PBEsol ΔSCF on r²SCAN+rVV10 geometries run on clean α-Al2O3(0001) surface, surface Al atom (bonded to 3 O, and to O of the adsorbate; 0.3 Å above the adsorbate-free surface's top heavy atom) beside intact adsorbed acetylacetone (enol), at a coverage of 0.73/nm² (remark: at best metastable, as a reacted form is lower) finished: Al 2p3/2 binding energy shift relative to the substrate peak = 0.03 eV